Simulation summary

Q: What does r2SCAN+rVV10 give for a surface Al atom (bonded to 6 Ru and 3 Al, and to O of the adsorbate; level with the adsorbate-free surface's top heavy atom; one of 2 alike) beside reacted SiMe3(OMe) (split into C3H9OSi (on Al and Ru) and CH3 (on Al and Ru)) on clean RuAl(110) (coverage 1.00 per nm²) (remark: other products may be lower)?
A: The shortest Al-Ru bond distance is 2.55 Å, the maximum bond distance r$_{max}$(Al–Ru) is 2.65 Å, the shortest Al–Al bond length is 2.91 Å, the length of the longest aluminum–aluminum bond is 3.01 Å and the length of the Al-O bond to the adsorbed species is 1.96 Å.